First-principles data

Ru3AuAl4 (P4/mmm)
functional: DFT-r2SCAN
modulus of rigidity (G): 102 GPa
Young's modulus E: 260 GPa

orthorhombic Co2 Hf1 Ta3 (#42)
functional: DFT-r2SCAN
modulus of rigidity (G): 60 GPa
Young's modulus E: 165 GPa

Zr9TiIn2 (P4/mmm)
functional: DFT-r2SCAN
modulus of rigidity (G): 49 GPa
Young's modulus E: 125 GPa

monoclinic Al1 Ge3 Ni4 (#8)
functional: DFT-r2SCAN
modulus of rigidity (G): 72 GPa
Young's modulus E: 187 GPa